First-principles data

Pb4SSeTe2 (Pm) by rVV10 => theoretical electronic band gap 0.5 eV